First-principles data

[r2SCAN+rVV10] AuLaSrTe₂S (No. 63): size of the La NMR quadrupolar coupling C_Q = 22.5 MHz, highest nuclear quadrupole resonance frequency of lanthanum = 4.80 MHz, V_zz(Te) = 29.4 ×10²¹ V/m², EFG asymmetry (Te) = 0.14, V_zz(S) = 8.17 ×10²¹ V/m², EFG asymmetry (S) = 0.84
[r²SCAN] Zn₉Cu₂Sc (No. 141): size of the Cu NMR quadrupolar coupling C_Q = 9.95 MHz, highest nuclear quadrupole resonance frequency of copper = 5.20 MHz
[r2SCAN+U] LaCr₂CmO₆ (No. 26): size of the Cr NMR quadrupolar coupling C_Q = 0.711 MHz, highest nuclear quadrupole resonance frequency of chromium = 0.360 MHz
[r2SCAN+rVV10] KRb₂GeBr₅ (No. 36): size of the Ge NMR quadrupolar coupling C_Q = 23.3 MHz, highest nuclear quadrupole resonance frequency of germanium = 3.67 MHz
[r²SCAN] NiCa₆N₅ (No. 193): size of the Ni NMR quadrupolar coupling C_Q = 67.7 MHz, highest nuclear quadrupole resonance frequency of nickel = 35.0 MHz
[r²SCAN] SrLaRu2O6 (Pmn21): size of the La NMR quadrupolar coupling C_Q = 48.7 MHz, highest nuclear quadrupole resonance frequency of lanthanum = 9.78 MHz, V_zz(Ru) = -2.23 ×10²¹ V/m², EFG asymmetry (Ru) = 0.97, size of the Ru NMR quadrupolar coupling C_Q = 24.8 MHz, highest nuclear quadrupole resonance frequency of ruthenium = 6.59 MHz
[r²SCAN] AlAu₂Sr₂ (No. 43): size of the Al NMR quadrupolar coupling C_Q = 5.12 MHz, highest nuclear quadrupole resonance frequency of aluminum = 1.36 MHz
[r²SCAN] EuGe2 (Cmmm): size of the Ge NMR quadrupolar coupling C_Q = 39.0 MHz, highest nuclear quadrupole resonance frequency of germanium = 6.25 MHz
[r2SCAN+U] Sr2La2Cr3MoO12 (C2/m): size of the La NMR quadrupolar coupling C_Q = 38.2 MHz, highest nuclear quadrupole resonance frequency of lanthanum = 8.13 MHz, V_zz(Mo) = 5.17 ×10²¹ V/m², EFG asymmetry (Mo) = 0.55, size of the Mo NMR quadrupolar coupling C_Q = 2.75 MHz, highest nuclear quadrupole resonance frequency of molybdenum = 0.784 MHz
[r2SCAN+rVV10] SnLiCsSe₂ (No. 12): size of the Li NMR quadrupolar coupling C_Q = 0.046 MHz, highest nuclear quadrupole resonance frequency of lithium = 0.023 MHz, V_zz(Sn) = -19.9 ×10²¹ V/m², EFG asymmetry (Sn) = 0.07
[r2SCAN+rVV10] PuLaO₂Br₂ (No. 99): size of the O NMR quadrupolar coupling C_Q = 0.784 MHz, highest nuclear quadrupole resonance frequency of oxygen = 0.229 MHz
[r²SCAN] RhYLa₂Ca (No. 123): size of the La NMR quadrupolar coupling C_Q = 18.3 MHz, highest nuclear quadrupole resonance frequency of lanthanum = 3.62 MHz, V_zz(Y) = -13.9 ×10²¹ V/m², EFG asymmetry (Y) = 0.00, V_zz(Rh) = -10.3 ×10²¹ V/m², EFG asymmetry (Rh) = 0.00
[r²SCAN] Zn₂Ag₃Mg₂ (No. 12): size of the Zn NMR quadrupolar coupling C_Q = 1.95 MHz, highest nuclear quadrupole resonance frequency of zinc = 0.527 MHz
[r²SCAN] ThCo2GeC (Cmcm): size of the Co NMR quadrupolar coupling C_Q = 25.0 MHz, highest nuclear quadrupole resonance frequency of cobalt = 5.30 MHz, V_zz(Ge) = -3.37 ×10²¹ V/m², EFG asymmetry (Ge) = 0.69, size of the Ge NMR quadrupolar coupling C_Q = 16.0 MHz, highest nuclear quadrupole resonance frequency of germanium = 2.56 MHz
[r²SCAN] Rh₄NiCa₂Sb₃ (No. 115): size of the Ni NMR quadrupolar coupling C_Q = 2.04 MHz, highest nuclear quadrupole resonance frequency of nickel = 1.02 MHz
[r2SCAN+rVV10] C₈H₁₄N₂O₉Sr (No. 15): size of the N NMR quadrupolar coupling C_Q = 4.16 MHz, highest nuclear quadrupole resonance frequency of nitrogen = 3.21 MHz
[r²SCAN] GaPd₅Mn₂ (No. 55): size of the Ga NMR quadrupolar coupling C_Q = 17.0 MHz, highest nuclear quadrupole resonance frequency of gallium = 8.55 MHz
[r2SCAN+rVV10] C₁₀H₁₁N₃OS (No. 2): size of the S NMR quadrupolar coupling C_Q = 34.8 MHz, highest nuclear quadrupole resonance frequency of sulfur = 18.9 MHz
[r2SCAN+U+rVV10] Cu₃ZnO₆H₆Cl₂ (No. 164): size of the Zn NMR quadrupolar coupling C_Q = 12.5 MHz, highest nuclear quadrupole resonance frequency of zinc = 3.74 MHz, V_zz(O) = 9.32 ×10²¹ V/m², EFG asymmetry (O) = 0.14, size of the O NMR quadrupolar coupling C_Q = 5.77 MHz, highest nuclear quadrupole resonance frequency of oxygen = 1.72 MHz
[r²SCAN] GaMg₃Ba₂Ge₄ (No. 115): size of the Ga NMR quadrupolar coupling C_Q = 5.94 MHz, highest nuclear quadrupole resonance frequency of gallium = 2.97 MHz
[r2SCAN+rVV10] InRbI₄ (No. 161): size of the In NMR quadrupolar coupling C_Q = 47.2 MHz, highest nuclear quadrupole resonance frequency of indium = 7.29 MHz
[r2SCAN+rVV10] ZnAuCs₂O (No. 11): size of the O NMR quadrupolar coupling C_Q = 2.63 MHz, highest nuclear quadrupole resonance frequency of oxygen = 0.757 MHz
[r²SCAN] Zn₂Pt₉V (No. 123): size of the Zn NMR quadrupolar coupling C_Q = 1.28 MHz, highest nuclear quadrupole resonance frequency of zinc = 0.384 MHz
[r²SCAN] BiCuPdS3 (P212121): size of the Cu NMR quadrupolar coupling C_Q = 10.6 MHz, highest nuclear quadrupole resonance frequency of copper = 5.39 MHz
[r²SCAN] NiCaGeN (No. 129): size of the Ni NMR quadrupolar coupling C_Q = 0.831 MHz, highest nuclear quadrupole resonance frequency of nickel = 0.416 MHz, V_zz(Ge) = -12.5 ×10²¹ V/m², EFG asymmetry (Ge) = 0.00, size of the Ge NMR quadrupolar coupling C_Q = 59.4 MHz, highest nuclear quadrupole resonance frequency of germanium = 9.89 MHz
[r²SCAN] AlZn₂ (No. 164): size of the Al NMR quadrupolar coupling C_Q = 1.42 MHz, highest nuclear quadrupole resonance frequency of aluminum = 0.427 MHz
[r²SCAN] NbInCoS₃ (No. 11): size of the In NMR quadrupolar coupling C_Q = 90.0 MHz, highest nuclear quadrupole resonance frequency of indium = 13.9 MHz, V_zz(Nb) = -5.56 ×10²¹ V/m², EFG asymmetry (Nb) = 0.42, size of the Nb NMR quadrupolar coupling C_Q = 43.0 MHz, highest nuclear quadrupole resonance frequency of niobium = 7.07 MHz
[r2SCAN+rVV10] NaPaBrCl4 (C2/m): size of the Br NMR quadrupolar coupling C_Q = 94.4 MHz, highest nuclear quadrupole resonance frequency of bromine = 48.5 MHz
[r²SCAN] Ga₂Mg₅Sr (No. 71): size of the Ga NMR quadrupolar coupling C_Q = 6.35 MHz, highest nuclear quadrupole resonance frequency of gallium = 3.19 MHz
[r²SCAN] AlPt₂Ca₂ (No. 15): size of the Al NMR quadrupolar coupling C_Q = 8.18 MHz, highest nuclear quadrupole resonance frequency of aluminum = 2.35 MHz
[r²SCAN] GaRh₃Ni (No. 63): size of the Ga NMR quadrupolar coupling C_Q = 8.92 MHz, highest nuclear quadrupole resonance frequency of gallium = 4.53 MHz
[r²SCAN] CoMg₄La (No. 51): size of the Co NMR quadrupolar coupling C_Q = 105 MHz, highest nuclear quadrupole resonance frequency of cobalt = 22.5 MHz